Relaxed structures from a DFT study of the aqueous cleavage of the Si-Br bond of Si(SiH3)3-Br (a cluster model of silicon after a halogen's etch) by acid hydrolysis with H3O⁺; no further explicit waters

They can include metastable forms and fragments. Learned potentials proposed many of the starting structures.

The reactants' complex (1 Br, 12 H, 1 O and 4 Si atoms, charge +1, singlet), relaxed in B3LYP-D4 in a continuum of water:
18
pbc="F F F"
Si -0.261 -2.281 -0.476
Si 0.407 -0.595 1.014
Si -1.369 0.76 1.735
Si 2.248 0.641 0.245
Br 1.143 -1.698 2.898
O -0.996 1.421 -2.446
H -1.334 -3.099 0.145
H 0.899 -3.147 -0.804
H -0.779 -1.659 -1.725
H -1.902 1.53 0.579
H -2.449 -0.089 2.299
H -0.885 1.705 2.773
H 1.855 1.388 -0.98
H 2.677 1.603 1.292
H 3.37 -0.278 -0.076
H -1.468 1.746 -1.648
H -0.038 1.605 -2.33
H -1.116 0.447 -2.496

The products' complex (1 Br, 12 H, 1 O and 4 Si atoms, charge +1, singlet), relaxed in B3LYP-D4 in a continuum of water:
18
pbc="F F F"
Si -1.605 1.019 -1.254
Si -0.234 -0.245 0.191
Si 1.001 0.94 1.816
Si 0.856 -2.093 -0.783
Br 2.07 1.588 -1.712
O -1.514 -1.045 1.262
H -1.284 0.672 -2.659
H -3.015 0.662 -0.951
H -1.38 2.464 -1.014
H 0.452 0.567 3.145
H 2.428 0.55 1.728
H 0.848 2.396 1.59
H 1.385 -2.956 0.302
H 1.969 -1.611 -1.636
H -0.122 -2.85 -1.603
H -2.311 -1.472 0.885
H -1.27 -1.529 2.077
H 1.725 2.945 -1.385
